The (100) surface of PbClI [#129] (11.8 Å thick film) was studied in HISS+SOC (remark: doubtful: it includes the strain energy of another functional's geometry), where its specific surface energy equals 0.06 J/m^2.
The (100) surface of EuHBr [#129] (10.1 Å thick film) was studied in GGA-PBEsol, where its specific surface energy equals 0.59 J/m^2.
Within PET-OMat-S (machine-learned potential), the (010) surface of ScNiGa2 [#63] (14.2 Å thick film) is found to have a specific surface energy of 1.13 J/m^2.
Within PET-MAD-S 1.6 (machine-learned potential), the (001) surface of Pb8Te [#139] (7.5 Å thick film) is found to have a specific surface energy of 0.32 J/m^2.
Within r2SCAN meta-GGA, the (11-20) surface of CaCdPH [#186] (8.4 Å thick film) is found to have a specific surface energy of 0.75 J/m^2.
The (11-20) surface of LiBeAs [P63mc] (3.8 Å film) was studied in r2SCAN+D4 (remark: doubtful: it includes the strain energy of another functional's geometry), where its specific surface energy equals 0.84 J/m^2.
Within vdW-DF2, the (11-20) surface of 2H-BaNiO3 [P63/mmc] (8.4 Å film) (remark: doubtful: it includes the strain energy of another functional's geometry) is found to have a specific surface energy of 1.13 J/m^2.
Within HSE06 hybrid DFT, the (010) surface of TlNi3O6 [#12] (12.7 Å thick film) (remark: doubtful: it includes the strain energy of another functional's geometry) is found to have a specific surface energy of 0.24 J/m^2.
Within r2SCAN+D3(BJ), the (11-20) surface of K3Cl2I [#164] (9.2 Å thick film) is found to have a specific surface energy of 0.31 J/m^2.
The (001) surface of Ti8AlSb2 [#12] (12.7 Å thick film) was studied in HISS (remark: doubtful: it includes the strain energy of another functional's geometry), where its specific surface energy equals 1.54 J/m^2.
Within HSE06 hybrid DFT, the (100) surface of Ti3CN2 [#129] (9.0 Å thick film) (remark: doubtful: it includes the strain energy of another functional's geometry) is found to have a specific surface energy of 3.29 J/m^2.
The (010) surface of Ca3Pd4Sn2 [#12] (9.0 Å thick film) was studied in r2SCAN meta-GGA, where its specific surface energy equals 1.05 J/m^2.
Within WC, the (11-20) surface of V4Cr2Mn3 [#164] (8.0 Å thick film) (remark: doubtful: it includes the strain energy of another functional's geometry) is found to have a specific surface energy of 3.48 J/m^2.
The (100) surface of Ba4Ag2O [#11] (14.6 Å thick film) was studied in HSE06 hybrid DFT (remark: doubtful: it includes the strain energy of another functional's geometry), where its specific surface energy equals 0.48 J/m^2.
Within r2SCAN+rVV10, the (110) surface of Sc4ZrNi5 [#123] (8.8 Å thick film) is found to have a specific surface energy of 1.59 J/m^2.
Within PET-OMat-S (machine-learned potential), the (10-10) surface of Li4BaBi2 [R-3m] (4.2 Å film) (remark: doubtful: the cells may differ in a second way, such as a distortion that only some of them made, so their differences needn't come from the stated change) is found to have a specific surface energy of 0.52 J/m^2.
Within r2SCAN meta-GGA, the (100) surface of Co5NiAl6 [#10] (6.0 Å thick film) is found to have a specific surface energy of 2.31 J/m^2.
The (110) surface of FeRh5Ga4 [P4/mmm] (6.3 Å film) was studied in BEEF-vdW (remark: doubtful: it includes the strain energy of another functional's geometry), where its specific surface energy equals 1.38 J/m^2.
Within MACE-MPA-0 (machine-learned potential), the (101) surface of ordered Ta0.1Nb0.9 [#123] (9.6 Å thick film) is found to have a specific surface energy of 2.26 J/m^2.
Within r2SCAN meta-GGA, the (11-20) surface of CoCu2Al4 [#166] (5.5 Å thick film) is found to have a specific surface energy of 1.37 J/m^2.
Within r2SCAN meta-GGA, the (11-20) surface of GaAl2B2As5 [R3m] (5.6 Å film) is found to have a specific surface energy of 0.71 J/m^2.
The (101) surface of Ti5AuIn4 [P4/mmm] (11.7 Å film) was studied in r2SCAN meta-GGA, where its specific surface energy equals 1.66 J/m^2.
The (101) surface of Y3Ge2 [#127] (3.7 Å thick film) was studied in r2SCAN meta-GGA, where its specific surface energy equals 1.44 J/m^2.
Within HSE06 hybrid DFT, the (010) surface of Hf2TiCrC4 [#12] (6.3 Å thick film) (remark: doubtful: it includes the strain energy of another functional's geometry) is found to have a specific surface energy of 3.42 J/m^2.
The (11-20) surface of ScInSe2 [R-3m] (9.6 Å film) was studied in DFT-LDA (remark: doubtful: it includes the strain energy of another functional's geometry), where its specific surface energy equals 0.75 J/m^2.
The (100) surface of CsNa2CuS2 [I4/mmm] (4.9 Å film) was studied in GGA-PBEsol, where its specific surface energy equals 0.31 J/m^2.
Within PET-OMat-S (machine-learned potential), the (101) surface of TiAu2 [#139] (12.7 Å thick film) is found to have a specific surface energy of 1.72 J/m^2.
The (110) surface of Cs2CrF6 [#225] (12.6 Å thick film) was studied in SevenNet-l3i5 (machine-learned potential), where its specific surface energy equals 0.15 J/m^2.
Within HSE06 hybrid DFT, the (110) surface of CaMgY2 [P4/mmm] (7.9 Å film) (remark: doubtful: it includes the strain energy of another functional's geometry) is found to have a specific surface energy of 0.84 J/m^2.
Within r2SCAN meta-GGA, the (010) surface of AuAlS2 [#13] (3.5 Å thick film) is found to have a specific surface energy of 0.13 J/m^2.
The (110) surface of PtAu5Ag4 [P4/mmm] (8.1 Å film) was studied in EAM (force field), where its specific surface energy equals 1.12 J/m^2.
The (11-20) surface of Ni2AuSn2 [P3m1] (6.4 Å film) was studied in DFT-LDA (remark: doubtful: it includes the strain energy of another functional's geometry), where its specific surface energy equals 1.47 J/m^2.